Computed values

CuMn2Se4 (space group C2/m) / HSE06 / ΔEf: -0.5 eV/atom
Fe₄Pt₃Ni (space group #47) / MACE-MPA-0 (machine-learned potential) / ΔEf: -0.2 eV/atom
Ni3Cu2 (space group R-3m) / TM (remark: doubtful: it includes the strain energy of another functional's geometry) / ΔEf: 0.0 eV/atom
CaSn₂Zn₃O₆ (space group #99) / LDA / ΔEf: -1.7 eV/atom
AgPbSeF (space group #129) / PBEsol / ΔEf: -1.0 eV/atom
Li₂MoSe₄ (space group #227) / r2SCAN / ΔEf: -0.7 eV/atom
TaCoPtAl₅ (space group #25) / AM05 / ΔEf: -0.5 eV/atom
Ir₂CoPtSi₂ (space group #156) / HSE06 (remark: doubtful: it includes the strain energy of another functional's geometry) / ΔEf: -0.5 eV/atom
SnPt₂S₃Se₃ (space group #156) / r2SCAN (remark: doubtful: it includes the strain energy of another functional's geometry) / ΔEf: -0.4 eV/atom
NpCuAsO (space group #129) / PBEsol / ΔEf: -1.4 eV/atom
Ti₅Ga (space group #65) / HSE06 / ΔEf: -0.2 eV/atom
CaTiF6 (space group Fm-3m) / LDA (remark: doubtful: it includes the strain energy of another functional's geometry) / ΔEf: -3.8 eV/atom
CaOF (space group C2/m) / AM05 / ΔEf: -3.2 eV/atom
NbIr₂Co (space group #40) / rMS-RPBEl (remark: doubtful: it includes the strain energy of another functional's geometry) / ΔEf: -0.5 eV/atom
Rb₂TiWN₄ (space group #82) / r2SCAN+SOC / ΔEf: -1.0 eV/atom
VMoCl₆ (space group #148) / LDA (remark: doubtful: it includes the strain energy of another functional's geometry) / ΔEf: -1.2 eV/atom
RhCo3Ni2Al6 (space group I4/mmm) / mBEEF (remark: doubtful: it includes the strain energy of another functional's geometry) / ΔEf: -0.8 eV/atom
SrRu₂O₆ (space group #193) / SCAN / ΔEf: -1.6 eV/atom
In3AlN2Sb2 (space group Pmm2) / PET-OMAD-S (machine-learned potential) / ΔEf: 0.0 eV/atom
Mn₃Al₂Sn (space group #65) / PET-OMat-S (machine-learned potential) / ΔEf: -0.1 eV/atom
Sc₂SbSe (space group #59) / OFR2 (remark: doubtful: it includes the strain energy of another functional's geometry) / ΔEf: -1.4 eV/atom
InSnP (space group #107) / PBEsol / ΔEf: 0.1 eV/atom
Al2PSb (space group P1) / r2SCAN / ΔEf: -0.4 eV/atom
MgCdPd₄Ga₂ (space group #123) / r2SCAN+rVV10 / ΔEf: -0.6 eV/atom
Ba₂AuNiSb₂ (space group #187) / rev-vdW-DF2 (remark: doubtful: it includes the strain energy of another functional's geometry) / ΔEf: -0.8 eV/atom
Ba₃O (space group #67) / HSE06 / ΔEf: -1.3 eV/atom
Zr₂AgAuZn₄ (space group #38) / HSE06 / ΔEf: -0.3 eV/atom
BaCaHgP₂ (space group #1), P1 order with 64% unlike pairs / r2SCAN / ΔEf: -1.0 eV/atom
MgCd₅Se₂Te₄ (space group #156) / PET-OMat-S (machine-learned potential) / ΔEf: -0.6 eV/atom
ScHf₂As (space group #63) / r2SCAN+D3(BJ) / ΔEf: -0.7 eV/atom
Sr2CoPd3Ga4 (space group P-4m2) / mBEEF (remark: doubtful: it includes the strain energy of another functional's geometry) / ΔEf: -0.7 eV/atom
In₃GaP₃Sb (space group #8) / LDA (remark: doubtful: it includes the strain energy of another functional's geometry) / ΔEf: -0.1 eV/atom